Simulation summary

Calculations on rhombohedral Cd₄HgSSe₄ (space group No. 160) with Stillinger-Weber (force field) yield a bulk modulus B0 of 55 GPa.
With DFT-PBEsol, we obtain for cubic NaMg₄Sc (space group No. 216) a unit cell dimension a of 8.399 Å.